First-principles data

AlSb/AlGaSb (Al fraction 0.0625) interface, strained to AlSb (001) / HSE06 + SOC / CBO (Al0.0625Ga0.9375Sb relative to AlSb) -0.541 eV / VBO (AlSb relative to Al0.0625Ga0.9375Sb) -0.475 eV / computed band gap Eg of AlSb 1.543 eV / computed band gap Eg of Al0.0625Ga0.9375Sb 0.527 eV